DFT results

compound	space group	system	method	remark	electron affinity [eV]
At	-	atomically thin sheet	DFT (r2SCAN)	-	5.11
MgTiN<sub>2</sub>	R-3m, rhombohedral	(11-20) slab, 10.5 Å film	HISS	-	2.77
RaCd2Sb2	P-3m1	(10-11) surface, 11.1 Å film	DFT (r2SCAN)	-	3.00
Cd4SnS5	I4/mmm	(100) surface, 7.7 Å film	SOGGA	-	4.48
KZrF5	Immm	(001) surface, 9.1 Å film	r2SCAN+D3(BJ)-ATM	-	3.21
pyrite-type ZnO<sub>2</sub>	-	(110) slab, 3.4 Å film	mTASK	-	2.58
Sc4TiO4Se4	C2/m	(100) surface, 19.7 Å film	HSE12s	doubtful	3.78
YSiTe<sub>3</sub>	P-31m, trigonal	atomically thin sheet, 3 layers	r2SCAN+rVV10	-	4.74
TlCl<sub>2</sub>Br	Cm, monoclinic	atomically thin sheet, 1 layer	vdW-DF-cx	doubtful	5.25
WSTe	R3m	sheet, 2 layers	rVV10	doubtful	3.26
ordered InTe<sub>0.5</sub>S<sub>0.5</sub>	R3m, rhombohedral	atomically thin sheet, 2 layers	rVV10	doubtful	5.61
ordered Rb<sub>0.5</sub>K<sub>0.5</sub>Br<sub>0.5</sub>I<sub>0.5</sub>	P4/mmm, tetragonal	(110) slab, 13.8 Å film	HSE06+D3(BJ)	-	1.43